Task: estimate the PBEsol result for orthorhombic copper cadmium tin sulfide (Cu2CdSnS4) (No. 39).
Answer: formation energy -0.4 eV per atom

Task: estimate the r²SCAN result for rhombohedral nickel palladium telluride (NiPd3Te6) (No. 160) (remark: doubtful: it includes the strain energy of another functional's geometry).
Answer: formation energy -0.3 eV per atom

Q: What does r²SCAN give for hexagonal Co-Sn compound Co2Sn (No. 194)?
A: The formation energy is 0.3 eV per atom.

Q: What does PET-OMat-S+D3(BJ) (machine-learned potential) give for In2B2Al3Sb7 (R3m)?
A: The formation energy is 0.3 eV per atom.

Q: What does PBEsol give for tetragonal iron platinum nickel nitride (Fe2PtNiN) (No. 123)?
A: The formation energy is -0.2 eV per atom.

Task: estimate the AM05 result for trigonal BaHfN2O8 (No. 164) (remark: doubtful: it includes the strain energy of another functional's geometry).
Answer: formation energy -1.5 eV per atom

Task: estimate the HSE06 result for LiYPo2 (R-3m) (remark: doubtful: it includes the strain energy of another functional's geometry).
Answer: formation energy -1.3 eV per atom

Task: estimate the r²SCAN result for rhombohedral Zr6CSb (No. 148).
Answer: formation energy -0.5 eV per atom

Task: estimate the LDA result for hexagonal magnesium molybdenum nitride (MgMoN2) (No. 186).
Answer: formation energy -1.0 eV per atom

Q: What does PET-OMAD-S (machine-learned potential) give for trigonal sodium copper lanthanum arsenide (NaCu2LaAs2) (No. 164)?
A: The formation energy is -0.7 eV per atom.

Task: estimate the PBEsol result for tetragonal Mo-Al compound Mo3Al4 (No. 139).
Answer: formation energy -0.2 eV per atom

Task: estimate the LDA result for Ag2HgSiSeTe3 (P1) (remark: doubtful: it includes the strain energy of another functional's geometry).
Answer: formation energy 0.0 eV per atom

Q: What does vdW-DF-cx give for Sc4PbAsTe2 (P2/m)?
A: The formation energy is -1.1 eV per atom.

Task: estimate the PBEsol result for tetragonal strontium copper arsenide (SrCu6As2) (No. 123).
Answer: formation energy -0.3 eV per atom

Task: estimate the PBEsol result for rhombohedral Nb-Al compound NbAl5 (No. 155).
Answer: formation energy -0.2 eV per atom

Q: What does r²SCAN give for orthorhombic nickel platinum silicide (NiPtSi2) (No. 31)?
A: The formation energy is -0.6 eV per atom.

Task: estimate the PBEsol result for Ta2IrGe2 (P4/mbm).
Answer: formation energy -0.2 eV per atom

Q: What does PBEsol give for tetragonal Mn-Ni compound Mn4Ni (No. 87)?
A: The formation energy is 0.0 eV per atom.

Q: What does r²SCAN give for orthorhombic Ru-Ir-Ni-Al compound RuIrNi2Al4 (No. 25)?
A: The formation energy is -0.8 eV per atom.

Q: What does rVV10 give for orthorhombic titanium phosphide (TiP4) (No. 65)?
A: The formation energy is -0.3 eV per atom.

Task: estimate the N12 result for TaW2Ti4Nb2 (C2/m) (remark: doubtful: it includes the strain energy of another functional's geometry).
Answer: formation energy 0.0 eV per atom

Task: estimate the LDA result for Cu3AsS3Se (Cm) (remark: doubtful: it includes the strain energy of another functional's geometry).
Answer: formation energy -0.3 eV per atom

Task: estimate the r²SCAN result for monoclinic Zr4Ni4Si3Ge (No. 6).
Answer: formation energy -0.9 eV per atom

Task: estimate the r²SCAN result for Pb2CuWO6 (Fm-3m).
Answer: formation energy -1.6 eV per atom